Calculated properties

We ran HSE06 on Si_Al in PtCu2Al (I-4m2) (1 in 8) and found that its density of electronic states g(E) within roughly 0.4 eV on either side of the Fermi level is 0.275 states/eV per atom.
We ran r2SCAN+SOC on neutral Pd_La in La2Pd3InSi4 (P-4m2) (30-atom cell, from the pure elements) (remark: doubtful: it includes the strain energy of another functional's geometry) and found that its ΔEf is 3.98 eV.
We ran PBEsol on a neutral Si vacancy (site 5 of 15) in SnSi15 (P3m1) (64-atom cell, Si-rich) (remark: doubtful: the cell, or its vacuum, may be too small for this result) and found that its ΔEf is 2.61 eV.
We ran HSE06 on a neutral Ag vacancy in BaAgAuS2 (C2/m) (30-atom cell, from the pure elements) (remark: doubtful: it includes the strain energy of another functional's geometry) and found that its ΔEf is 1.07 eV.
We ran HSE06 on the Pb3ZnSTe3 (010) surface (Amm2) (11.8 Å film) and found that its electron affinity χ is 3.55 eV.
When Pb_Sn in YZnSn (P63/mmc) (1 in 12) is calculated with r2SCAN, the a is 4.458 Å, the c-axis length is 16.19 Å, the ⟨d⟩ from the doped site to its 3 NNs is 2.734 Å and the ΔV_atom/V_atom is 0.320 %.
We ran PBEsol on Nb_Ta (site 4 of 4) in Ta4Cr2C3 (P3m1) (1 in 16) and found that its density of electronic states g(E) within roughly 0.4 eV on either side of the Fermi level is 0.436 states/eV per atom.
We ran PBEsol on Co_Fe in CaFeGaO4 (Cmcm) (1 in 6) and found that its total magnetization of the cell is 1 Bohr magnetons and its highest spin magnetic moment among all atomic sites is 3.637 Bohr magnetons.
We ran HSE06 on AgCuGa2Te2Se2 (C2) and found that its calculated energy band gap is 1.19 eV.
We ran PBEsol on Ga2AlAsTe3 (Cm) and found that its softest optical mode frequency at q = 0 (negative if unstable) is 29.25 cm⁻¹.
When the (11-20) surface of SnGe3 (R3m) (6.3 Å film, hydrogen-capped) is calculated with PBEsol, the electron affinity χ is 3.62 eV.
We ran PBEsol on the Fe7Co2 (10-10) surface (P-3m1) (10.3 Å film) (remark: doubtful) and found that its density of electronic states g(E) within roughly 0.2 eV on either side of the Fermi level is 0.779 states/eV per atom and its spin polarization P close to the Fermi level is -10.94 %.
When the Cs2PdS2 (010) surface (Immm) (18.4 Å film) is calculated with LDA, the surface energy γ is 0.61 J/m^2.
We ran PBEsol on Ga_Mg in MgCu2Zn4 (I4/mmm) (1 in 4) and found that its density of electronic states g(E) within roughly 0.4 eV on either side of the Fermi level is 0.310 states/eV per atom.
When RuAsS (P21) is calculated with WC (remark: doubtful: it includes the strain energy of another functional's geometry), the E_form is -0.58 eV atom⁻¹.
When a (10-10) slab of Mn3Ga (about 9 Å thick, with Al for the outermost Ga) is calculated with PBEsol (remark: doubtful), the mean nearest-neighbour (NN) spacing is 2.417 Å, the vertical distance between the top and bottom atoms is 7.725 Å and the nearest-neighbour separation between a substitutional atom and the host film is 2.537 Å.
We ran HSE06 on In substituting for Al (next to 3 Al and 5 Au) in Sr2Au5Al5 (Pmmm) (1 in 10) and found that its substitution energy E_sub is 0.35 eV.
When Ni17Si (Amm2) (close pair) is calculated with EV93, the density of electronic states g(E) within roughly 0.4 eV on either side of the Fermi level is 1.454 states/eV per atom, the spin polarization P close to the Fermi level is -63.59 %, the total magnetization of the cell is 17.71 Bohr magnetons and the highest spin magnetic moment among all atomic sites is 0.664 Bohr magnetons.
We ran PET-OMat-S+D3(BJ) (machine-learned potential) on In2Al5P4Sb3 (Cm) and found that its bulk modulus B0 is 64 GPa.
We ran LDA on Sn_Zn in LaAgZn2 (Fm-3m) (1 in 16) and found that its density of electronic states g(E) within roughly 0.4 eV on either side of the Fermi level is 0.420 states/eV per atom.
We ran PBEsol on the CoS2Cl2 (001) surface (C2/m) (13.9 Å film) and found that its E_vac − EF is 5.80 eV.
We ran r2SCAN+D3(BJ)-ATM on C_N (site 8 of 8) in Hf2Zr5TaN8 (P1) (1 in 16) and found that its substitution energy E_sub is 2.02 eV.
We ran PBEsol on the Cd2HgTe3 (010) surface (Cmc21) (11.9 Å film) and found that its electron affinity χ is 4.19 eV.
When neutral Ge_Mo in Nb4MoGe3 (C2/c) (32-atom cell, from the pure elements) is calculated with PBEsol, the ΔEf is 1.08 eV.
We ran MACE-MPA-0 (machine-learned potential) on neutral V_Ge (4-fold site) in LiLaGe2 (Pnma) (32-atom cell, from the pure elements) and found that its ΔEf is 1.63 eV.
When neutral U_W in UWB4 (Cmmm) (24-atom cell) is calculated with PBEsol (remark: doubtful), the total magnetization of the cell is 1.298 Bohr magnetons.
We ran r2SCAN+D3(BJ)-ATM on In3Ga2P5 (Imm2) and found that its electron effective mass m* is 0.10 m_0.
When Cd4ZnSSe4 (R3m) is calculated with HSE06, the a is 4.240 Å, the c-axis length is 52.19 Å, the mass per unit volume is 5.291 g/cc, the mean nearest-neighbour (NN) spacing is 2.567 Å and the minimum distance between any two atoms is 2.465 Å.
We ran PET-OMat-S (machine-learned potential) on the ZrCuAl (10-10) surface (P-62m) (17.0 Å film) and found that its surface energy γ is 1.87 J/m^2.
When neutral V_Si in BaAl2Si2 (I4/mmm) (25-atom cell) is calculated with HSE03+SOC, the density of electronic states g(E) within roughly 0.4 eV on either side of the Fermi level is 0.289 states/eV per atom.
We ran r2SCAN on BaCa2Mg2Sn2 (R-3m) and found that its density of electronic states g(E) within roughly 0.2 eV on either side of the Fermi level is 0.201 states/eV per atom.
We ran SevenNet-0 (machine-learned potential) on Au3Cu2 (Immm) (remark: doubtful: it relaxed to a cell whose proportions differ from the given one's by over 8%) and found that its softest optical mode frequency at q = 0 (negative if unstable) is 46.34 cm⁻¹.